formula	case	theory	remark	result
a vacancy of Ru in amorphous Ru50Ta50	mean over sites	r²SCAN	not checked against measurements; a learned potential made the glass; only 2 sites gave a value; sites were chosen for an easy hop of the host's atom	vacancy-mediated migration barrier of an adjacent Ru atom into the empty site 0.70 eV
180° domain wall on the (10-10) plane in wurtzite AlP	the zigzag inversion boundary IDB*	r²SCAN	not checked against measurements	domain wall energy density 201.2 mJ/m²; activation energy per unit area for moving the entire domain wall one step 453.9 mJ/m²; ΔP between the adjacent domains 183.9 μC/cm²